Task: estimate the DFT-r2SCAN result for a platinum interstitial in 4H-SiC (space group No. 186) (4H host, defect charge 0) (remark: such values missed their lab check).
Answer: initial-state C 1s binding-energy shift from the perfect crystal (one atom 3.2 Å from the defect's centre, the lower in value of 2 sorts there) 0.06 eV, initial-state C 1s binding-energy shift from the perfect crystal (one atom 3.2 Å from the defect's centre, the higher in value of 2 sorts there) 0.16 eV and initial-state C 1s binding-energy shift from the perfect crystal (one atom 3.8 Å from the defect's centre) -0.26 eV